DFT results

At the HSEsol+SOC level, PdAuIn4 (space group P4/mmm) shows a calculated E_gap of 0.00 eV.